First-principles data

formula; symmetry; case; theory; remark; substitution energy [eV]
In3GaSe2S2; P3m1; Te substituting for Se (site 1 of 2), 1 in 8; PBE+D3(BJ); -; 0.67
gamma-InSe; R3m; Ga substituting for In (site 1 of 2), 1 in 14; PET-OMAD-S+D3(BJ) (machine-learned potential); -; -0.10
ordered Hf0.5Ti0.5C; #166; O_{C} defect, 1 in every 14 substituted; LAK; doubtful: it includes the strain energy of another functional's geometry; -4.65
w-boron nitride; -; O_{N} defect, 1 in every 18 substituted; DFT-PBE; -; 3.08
CoAgAl2; P4/mmm; Pb substituting for Al, 1 in 16; PET-OMat-S (machine-learned potential); -; 2.43
LaAl2Ge2; #164; Sb_{Ge} defect, 1 in every 12 substituted; DFT-PBE; -; 0.36
ordered Cd0.2Hg0.8Se0.8Te0.2; #44; Tl_{Hg} defect (site 4 of 4), 1 in every 12 substituted; PBE+D3(BJ); doubtful: it includes the strain energy of another functional's geometry; 0.27
Li2PdAl; #216; Zn_{Al} defect, 1 in every 8 substituted; BLYP; doubtful: it includes the strain energy of another functional's geometry; 0.29
TaMo2ReS8; #25; N_{S} defect (next to 1 Mo and 2 Ta), 1 in every 16 substituted; r2SCAN+D3(BJ); -; 1.37
ScInGa2O6; #146; Cd_{In} defect, 1 in every 4 substituted; MACE-MPA-0 (machine-learned potential); -; 2.05
calcite-type gallium orthoborate; -; Si_{B} defect, 1 in every 8 substituted; DFT-r2SCAN; doubtful: it includes the strain energy of another functional's geometry; 3.32
ScAlIn2O6; R3; Y substituting for Al, 1 in 4; DFT-PBE; doubtful: it includes the strain energy of another functional's geometry; -1.26
ordered CdSe0.5Te0.5; #160; S_{Se} defect, 1 in every 7 substituted; DFT-r2SCAN; -; 0.04
Na6ZnSe4; P63mc; Cl substituting for Se (7-fold site), 1 in 16; SevenNet-l3i5 (machine-learned potential); -; -0.84
cubic aluminum monophosphide; -; Zn_{Al} defect, 1 in every 16 substituted; PET-OMAD-S+D3(BJ) (machine-learned potential); -; 1.31
ordered PtSSe0.5Te0.5; #6; I_{Se} defect, 1 in every 4 substituted; PET-MAD-S 1.6 (machine-learned potential); doubtful: it includes the strain energy of another functional's geometry; 0.88